When the gas-phase ligand exchange WH3F3 + SiH4 → WH4F2 + SiH3F is calculated with transition-state theory with Eckart tunneling on ωB97M-V//ωB97X-D3(BJ) (remark: not checked against measurements), the log10 of the rate constant in cm³ molecule⁻¹ s⁻¹ (100 °C, high-pressure limit) is -18.8, the log10 of the rate constant in cm³ molecule⁻¹ s⁻¹ (200 °C, high-pressure limit) is -17.7, the log10 of the rate constant in cm³ molecule⁻¹ s⁻¹ (300 °C, high-pressure limit) is -17.0 and the log10 of the rate constant in cm³ molecule⁻¹ s⁻¹ (400 °C, high-pressure limit) is -16.4.

When the gas-phase protolysis TaH3Cp2 + CH3CH2OH → TaH2(CH3CH2O)Cp2 + H2 is calculated with transition-state theory with Eckart tunneling on PW6B95-D3(BJ)//ωB97X-D3(BJ) (remark: the same calculation in ωB97M-V missed its lab check on rates), the log10 of the rate constant in cm³ molecule⁻¹ s⁻¹ (100 °C, high-pressure limit) is -31.1, the log10 of the rate constant in cm³ molecule⁻¹ s⁻¹ (200 °C, high-pressure limit) is -27.6, the log10 of the rate constant in cm³ molecule⁻¹ s⁻¹ (300 °C, high-pressure limit) is -25.4 and the log10 of the rate constant in cm³ molecule⁻¹ s⁻¹ (400 °C, high-pressure limit) is -23.7.

We ran transition-state theory with Eckart tunneling on r2SCAN-D4//ωB97X-D3(BJ) on the gas-phase abstraction Mo((CH3)3CN)2Cl2 + CH3 → Mo(CH3C(CH2)(CH3)N)((CH3)3CN)Cl2 + CH4 (remark: not checked against measurements) and found that its log10 of the rate constant in cm³ molecule⁻¹ s⁻¹ (100 °C, high-pressure limit) is -17.6, its log10 of the rate constant in cm³ molecule⁻¹ s⁻¹ (200 °C, high-pressure limit) is -16.8, its log10 of the rate constant in cm³ molecule⁻¹ s⁻¹ (300 °C, high-pressure limit) is -16.2 and its log10 of the rate constant in cm³ molecule⁻¹ s⁻¹ (400 °C, high-pressure limit) is -15.7.

When the gas-phase protolysis AlHCl2 + H2 → AlH2Cl + HCl is calculated with transition-state theory with Eckart tunneling on CCSD(T)//ωB97X-D3(BJ) (remark: the same calculation in ωB97M-V missed its lab check on rates), the log10 of the rate constant in cm³ molecule⁻¹ s⁻¹ (100 °C, high-pressure limit) is -32.2, the log10 of the rate constant in cm³ molecule⁻¹ s⁻¹ (200 °C, high-pressure limit) is -27.8, the log10 of the rate constant in cm³ molecule⁻¹ s⁻¹ (300 °C, high-pressure limit) is -25.0 and the log10 of the rate constant in cm³ molecule⁻¹ s⁻¹ (400 °C, high-pressure limit) is -22.9.

When gas-phase abstraction from IrH(CO)4 by atomic oxygen to form Ir(CO)4 and OH is calculated with transition-state theory with Eckart tunneling on ωB97M-V//ωB97X-D3(BJ) (remark: not checked against measurements; overstated, as the saddle lies below the reactants; strong spin-orbit coupling is left out), the log10 of the rate constant in cm³ molecule⁻¹ s⁻¹ (100 °C, high-pressure limit) is -11.3, the log10 of the rate constant in cm³ molecule⁻¹ s⁻¹ (200 °C, high-pressure limit) is -11.3, the log10 of the rate constant in cm³ molecule⁻¹ s⁻¹ (300 °C, high-pressure limit) is -11.3 and the log10 of the rate constant in cm³ molecule⁻¹ s⁻¹ (400 °C, high-pressure limit) is -11.3.

When the homogeneous gas-phase protolytic reaction between SiHCl3 and (CH3)3CNH2 producing SiHCl2NHC(CH3)3 and HCl is calculated with transition-state theory with Eckart tunneling on PBE0-D3(BJ)//ωB97X-D3(BJ) (remark: the same calculation in ωB97M-V missed its lab check on rates), the log10 of the rate constant in cm³ molecule⁻¹ s⁻¹ (100 °C, high-pressure limit) is -18.8, the log10 of the rate constant in cm³ molecule⁻¹ s⁻¹ (200 °C, high-pressure limit) is -18.1, the log10 of the rate constant in cm³ molecule⁻¹ s⁻¹ (300 °C, high-pressure limit) is -17.7 and the log10 of the rate constant in cm³ molecule⁻¹ s⁻¹ (400 °C, high-pressure limit) is -17.4.

We ran transition-state theory with Eckart tunneling on r2SCAN-D4//ωB97X-D3(BJ) on the Si(CH2)(CH3)3 + CH4 abstraction channel of the gas-phase Si(CH3)4 + CH3 reaction and found that its log10 of the rate constant in cm³ molecule⁻¹ s⁻¹ (100 °C, high-pressure limit) is -16.3, its log10 of the rate constant in cm³ molecule⁻¹ s⁻¹ (200 °C, high-pressure limit) is -15.5, its log10 of the rate constant in cm³ molecule⁻¹ s⁻¹ (300 °C, high-pressure limit) is -14.9 and its log10 of the rate constant in cm³ molecule⁻¹ s⁻¹ (400 °C, high-pressure limit) is -14.5.

When the gas-phase protolysis MoOCl4 + PH3 → MoO(PH2)Cl3 + HCl is calculated with transition-state theory with Eckart tunneling on ωB97M-V//ωB97X-D3(BJ) (remark: this method missed its lab check on rates), the log10 of the rate constant in cm³ molecule⁻¹ s⁻¹ (100 °C, high-pressure limit) is -22.2, the log10 of the rate constant in cm³ molecule⁻¹ s⁻¹ (200 °C, high-pressure limit) is -20.4, the log10 of the rate constant in cm³ molecule⁻¹ s⁻¹ (300 °C, high-pressure limit) is -19.2 and the log10 of the rate constant in cm³ molecule⁻¹ s⁻¹ (400 °C, high-pressure limit) is -18.2.

When the gas-phase protolysis Ir(acac)3 + CH3OH → Ir(CH3O)(acac)2 + Hacac (Hacac: acetylacetone (enol), acac: acetylacetonate) is calculated with transition-state theory with Eckart tunneling on PBE0-D3(BJ)//ωB97X-D3(BJ) (remark: the same calculation in ωB97M-V missed its lab check on rates; in ωB97M-V at 300 °C it's limited by the products' separation, so only an upper bound), the log10 of the rate constant in cm³ molecule⁻¹ s⁻¹ (100 °C, high-pressure limit) is -30.3, the log10 of the rate constant in cm³ molecule⁻¹ s⁻¹ (200 °C, high-pressure limit) is -25.3, the log10 of the rate constant in cm³ molecule⁻¹ s⁻¹ (300 °C, high-pressure limit) is -22.4 and the log10 of the rate constant in cm³ molecule⁻¹ s⁻¹ (400 °C, high-pressure limit) is -21.0.

We ran transition-state theory with Eckart tunneling on PW6B95-D3(BJ)//ωB97X-D3(BJ) on the metathesis reaction MoO2Cl2 + BBr3 → MoO2BrCl + BBr2Cl in the gas phase (remark: not checked against measurements) and found that its log10 of the rate constant in cm³ molecule⁻¹ s⁻¹ (100 °C, high-pressure limit) is -19.8, its log10 of the rate constant in cm³ molecule⁻¹ s⁻¹ (200 °C, high-pressure limit) is -18.8, its log10 of the rate constant in cm³ molecule⁻¹ s⁻¹ (300 °C, high-pressure limit) is -18.2 and its log10 of the rate constant in cm³ molecule⁻¹ s⁻¹ (400 °C, high-pressure limit) is -17.7.

We ran transition-state theory with Eckart tunneling on PBE0-D3(BJ)//ωB97X-D3(BJ) on the homogeneous gas-phase protolytic reaction between Ti(CH3)(NH2)Cl2 and NH3 producing Ti(CH3)(NH2)2Cl and HCl (remark: the same calculation in ωB97M-V missed its lab check on rates) and found that its log10 of the rate constant in cm³ molecule⁻¹ s⁻¹ (100 °C, high-pressure limit) is -21.4, its log10 of the rate constant in cm³ molecule⁻¹ s⁻¹ (200 °C, high-pressure limit) is -19.5, its log10 of the rate constant in cm³ molecule⁻¹ s⁻¹ (300 °C, high-pressure limit) is -18.4 and its log10 of the rate constant in cm³ molecule⁻¹ s⁻¹ (400 °C, high-pressure limit) is -17.6.

When the gas-phase ligand exchange GeH4 + Al(N(CH3)2)3 → GeH3N(CH3)2 + AlH(N(CH3)2)2 is calculated with transition-state theory with Eckart tunneling on PBE0-D3(BJ)//ωB97X-D3(BJ) (remark: not checked against measurements), the log10 of the rate constant in cm³ molecule⁻¹ s⁻¹ (100 °C, high-pressure limit) is -20.2, the log10 of the rate constant in cm³ molecule⁻¹ s⁻¹ (200 °C, high-pressure limit) is -18.8, the log10 of the rate constant in cm³ molecule⁻¹ s⁻¹ (300 °C, high-pressure limit) is -17.9 and the log10 of the rate constant in cm³ molecule⁻¹ s⁻¹ (400 °C, high-pressure limit) is -17.2.

When the gas-phase protolysis WH(O)2Cl + H2 → WH2(O)2 + HCl is calculated with transition-state theory with Eckart tunneling on r2SCAN-D4//ωB97X-D3(BJ) (remark: the same calculation in ωB97M-V missed its lab check on rates), the log10 of the rate constant in cm³ molecule⁻¹ s⁻¹ (100 °C, high-pressure limit) is -30.4, the log10 of the rate constant in cm³ molecule⁻¹ s⁻¹ (200 °C, high-pressure limit) is -26.5, the log10 of the rate constant in cm³ molecule⁻¹ s⁻¹ (300 °C, high-pressure limit) is -23.9 and the log10 of the rate constant in cm³ molecule⁻¹ s⁻¹ (400 °C, high-pressure limit) is -22.2.

We ran transition-state theory with Eckart tunneling on r2SCAN-D4//ωB97X-D3(BJ) on the gas-phase protolysis Ir(acac)3 + HI → Ir(acac)2I + Hacac (Hacac: acetylacetone (enol), acac: acetylacetonate) (remark: the same calculation in ωB97M-V missed its lab check on rates) and found that its log10 of the rate constant in cm³ molecule⁻¹ s⁻¹ (100 °C, high-pressure limit) is -26.3, its log10 of the rate constant in cm³ molecule⁻¹ s⁻¹ (200 °C, high-pressure limit) is -23.5, its log10 of the rate constant in cm³ molecule⁻¹ s⁻¹ (300 °C, high-pressure limit) is -21.7 and its log10 of the rate constant in cm³ molecule⁻¹ s⁻¹ (400 °C, high-pressure limit) is -20.4.

We ran transition-state theory with Eckart tunneling on r2SCAN-D4//ωB97X-D3(BJ) on the gas-phase insertion reaction of GeH2 with GeCl4 giving GeH2ClGeCl3 (remark: the same calculation in ωB97M-V missed its lab check on rates; overstated, as the saddle lies below the reactants; may be far slower at low pressure) and found that its log10 of the rate constant in cm³ molecule⁻¹ s⁻¹ (100 °C, high-pressure limit) is -10.9, its log10 of the rate constant in cm³ molecule⁻¹ s⁻¹ (200 °C, high-pressure limit) is -11.5, its log10 of the rate constant in cm³ molecule⁻¹ s⁻¹ (300 °C, high-pressure limit) is -11.8 and its log10 of the rate constant in cm³ molecule⁻¹ s⁻¹ (400 °C, high-pressure limit) is -12.0.

We ran transition-state theory with Eckart tunneling on r2SCAN-D4//ωB97X-D3(BJ) on the gas-phase abstraction Ru(dmbd)(CO)3 + Br → Ru(CH3C(CH2)C(CH2)CH2)(CO)3 + HBr (dmbd: 2,3-dimethylbutadiene) (remark: not checked against measurements) and found that its log10 of the rate constant in cm³ molecule⁻¹ s⁻¹ (100 °C, high-pressure limit) is -10.7, its log10 of the rate constant in cm³ molecule⁻¹ s⁻¹ (200 °C, high-pressure limit) is -11.0, its log10 of the rate constant in cm³ molecule⁻¹ s⁻¹ (300 °C, high-pressure limit) is -11.2 and its log10 of the rate constant in cm³ molecule⁻¹ s⁻¹ (400 °C, high-pressure limit) is -11.3.